A15 Ti₃Ir (space group Pm3̄n, no. 223), (211) surface plane by DFT (PBEsol) → E_surf 2.3 J m⁻²
tetragonal Mn₂CoSi (space group I4̄m2, no. 119), (001) surface plane by DFT (r2SCAN) → E_surf 2.0 J m⁻²
LaCoO3 (space group C2/c), (10-2) surface by DFT (r2SCAN) → E_surf 1.2 J m⁻²
SC16 GaAs (space group Pa-3), (312) surface by DFT (r2SCAN) → E_surf 0.6 J m⁻² [observed: GaAs (zinc-blende, F-43m): surface energy = 0.86 J/m² ((110) face)]
A15 Nb₃Ir, (210) surface plane by DFT (r2SCAN) → E_surf 2.8 J m⁻²
anti-bixbyite Mg₃P₂, (110) surface plane by DFT (r2SCAN) → E_surf 0.8 J m⁻²
PrPd2Si (space group Pnma), (211) surface by DFT (r2SCAN) → E_surf 1.2 J m⁻²
monoclinic YSb₃S₆ (space group P2₁/m, no. 11), (101̄) surface plane by r2SCAN+rVV10 → E_surf 0.3 J m⁻²